Computed values

At the LAK on r²SCAN geometries level, an O atom (neighbours Zn at 1.86 Å (which has 4 O), Ga at 1.86 Å (5 O), Ga at 1.88 Å (3 O); 3.26 Å from the defect) at an O vacancy holding one H (charge 0; as H on metal; the missing O was bonded to 2 Ga and 1 Zn; nearest metals Ga at 1.8 Å, Ga at 1.9 Å, Zn at 2.1 Å, Zn at 3.5 Å and In at 3.7 Å) in amorphous In-Ga-Zn-O (In:Ga:Zn = 1:4:1) (remark: not checked against measurements; a learned potential made the glass; it may ionize in a larger cell; this form is never the stable one in HSE06) shows a ¹⁷O isotropic hyperfine coupling constant of -76.1 MHz, a ¹⁷O hyperfine principal value (smallest in magnitude) of -65.6 MHz, an intermediate-magnitude principal value of the ¹⁷O hyperfine tensor of -66.0 MHz and a ¹⁷O hyperfine principal value (largest in magnitude) of -96.7 MHz.

According to DFT (r2SCAN), an O atom (neighbours Ga at 1.84 Å (which has 4 O), Ga at 1.90 Å (4 O), In at 2.24 Å (4 O); 3.72 Å from the defect) at an O vacancy holding one H (charge 0; as H on metal; the missing O was bonded to 3 In and 1 Zn; nearest metals Zn at 1.8 Å, In at 1.9 Å, In at 2.3 Å, In at 2.3 Å and Ga at 3.5 Å) in InGaZnO4 in the amorphous phase (remark: not checked against measurements; a learned potential made the glass; it may ionize in a larger cell; this form is never the stable one in HSE06) has a ¹⁷O isotropic hyperfine coupling constant of -61.7 MHz, a ¹⁷O hyperfine principal value (smallest in magnitude) of -56.0 MHz, an intermediate-magnitude principal value of the ¹⁷O hyperfine tensor of -56.1 MHz and a ¹⁷O hyperfine principal value (largest in magnitude) of -72.8 MHz.

According to HSE06 on r²SCAN geometries, an O atom (neighbours Ga at 1.88 Å (which has 5 O), Ga at 1.89 Å (3 O), Zn at 2.01 Å (4 O); 2.89 Å from the defect) at an O vacancy (charge +1; the missing O was bonded to 3 Ga; nearest metals Ga at 1.9 Å, Ga at 2.1 Å, Ga at 2.9 Å, Ga at 3.0 Å and Zn at 3.5 Å) in amorphous Ga-Zn oxide (Ga:Zn = 5:1) (remark: not checked against measurements; a learned potential made the glass; this form is never the stable one in HSE06) has a ¹⁷O isotropic hyperfine coupling constant of -46.5 MHz, a ¹⁷O hyperfine principal value (smallest in magnitude) of -35.5 MHz, an intermediate-magnitude principal value of the ¹⁷O hyperfine tensor of -35.8 MHz and a ¹⁷O hyperfine principal value (largest in magnitude) of -68.2 MHz.

According to DFT (r2SCAN), an O atom (neighbours Ga at 1.90 Å (which has 4 O), Zn at 2.04 Å (4 O), Ga at 2.08 Å (5 O), Zn at 2.09 Å (3 O); 2.98 Å from the defect) at an O vacancy holding one H (charge 0; as H on metal; the missing O was bonded to 4 Zn; nearest metals Zn at 1.5 Å, Zn at 1.6 Å, Zn at 1.8 Å, Zn at 2.4 Å and Zn at 3.5 Å) in amorphous GaZnO_x (Ga/Zn = 1/2) (remark: not checked against measurements; a learned potential made the glass; this form is never the stable one in HSE06) has a ¹⁷O isotropic hyperfine coupling constant of -52.5 MHz, a ¹⁷O hyperfine principal value (smallest in magnitude) of -43.5 MHz, an intermediate-magnitude principal value of the ¹⁷O hyperfine tensor of -43.5 MHz and a ¹⁷O hyperfine principal value (largest in magnitude) of -70.6 MHz.

According to HSE06 on r²SCAN geometries, an O atom (neighbours In at 2.06 Å (which has 4 O), In at 2.18 Å (5 O), In at 2.20 Å (6 O); 3.26 Å from the defect) at an O vacancy holding one H (charge 0; as H on metal; the missing O was bonded to 2 In and 2 Ga; nearest metals Ga at 2.0 Å, Ga at 2.0 Å, In at 2.5 Å, In at 2.5 Å and In at 3.5 Å) in amorphous In-Ga-Zn oxide (In:Ga:Zn = 2:3:1) (remark: not checked against measurements; a learned potential made the glass; this form is never the stable one in HSE06) has a ¹⁷O isotropic hyperfine coupling constant of -47.1 MHz, a ¹⁷O hyperfine principal value (smallest in magnitude) of -37.6 MHz, an intermediate-magnitude principal value of the ¹⁷O hyperfine tensor of -37.7 MHz and a ¹⁷O hyperfine principal value (largest in magnitude) of -66.1 MHz.

At the LAK on r²SCAN geometries level, an O atom (neighbours Zn at 1.91 Å (which has 4 O), Ga at 1.97 Å (4 O), Zn at 2.11 Å (5 O), In at 2.15 Å (6 O); 3.38 Å from the defect) at an O vacancy holding one H (charge 0; as H on metal; the missing O was bonded to 1 In, 1 Ga and 1 Zn; nearest metals Zn at 1.7 Å, Ga at 2.0 Å, In at 2.6 Å, Ga at 3.1 Å and Ga at 3.3 Å) in amorphous In-Ga-Zn-O (In:Ga:Zn = 1:2:1) (remark: not checked against measurements; a learned potential made the glass; it may ionize in a larger cell; this form is never the stable one in HSE06) shows a ¹⁷O isotropic hyperfine coupling constant of -47.7 MHz, a ¹⁷O hyperfine principal value (smallest in magnitude) of -39.9 MHz, an intermediate-magnitude principal value of the ¹⁷O hyperfine tensor of -40.1 MHz and a ¹⁷O hyperfine principal value (largest in magnitude) of -63.2 MHz.

At the HSE06 on r²SCAN geometries level, an O atom (neighbours Ga at 1.91 Å (which has 4 O), Ga at 1.94 Å (4 O), Zn at 2.03 Å (4 O), Zn at 2.19 Å (3 O); 3.31 Å from the defect) at an O vacancy holding one H (charge 0; as H on metal; the missing O was bonded to 1 Ga and 3 Zn; nearest metals Zn at 1.7 Å, Zn at 2.0 Å, Ga at 2.2 Å, Zn at 2.7 Å and Zn at 3.0 Å) in amorphous GaZnO_x (Ga/Zn = 1/1) (remark: not checked against measurements; a learned potential made the glass; it may ionize in a larger cell; this form is never the stable one in HSE06) shows a ¹⁷O isotropic hyperfine coupling constant of -62.0 MHz, a ¹⁷O hyperfine principal value (smallest in magnitude) of -54.7 MHz, an intermediate-magnitude principal value of the ¹⁷O hyperfine tensor of -54.7 MHz and a ¹⁷O hyperfine principal value (largest in magnitude) of -76.6 MHz.

According to LAK on r²SCAN geometries, an O atom (neighbours Zn at 1.96 Å (which has 3 O), Zn at 1.99 Å (4 O), Zn at 2.00 Å (4 O), Zn at 2.01 Å (4 O); 2.19 Å from the defect) at an O vacancy holding one H (charge 0; as H on metal; the missing O was bonded to 4 Zn; nearest metals Zn at 1.8 Å, Zn at 1.9 Å, Zn at 2.1 Å, Zn at 2.4 Å and Zn at 3.6 Å) in amorphous GaZnO_x (Ga/Zn = 1/5) (remark: not checked against measurements; a learned potential made the glass; this form is never the stable one in HSE06) has a ¹⁷O isotropic hyperfine coupling constant of -75.0 MHz, a ¹⁷O hyperfine principal value (smallest in magnitude) of -64.0 MHz, an intermediate-magnitude principal value of the ¹⁷O hyperfine tensor of -65.0 MHz and a ¹⁷O hyperfine principal value (largest in magnitude) of -97.0 MHz.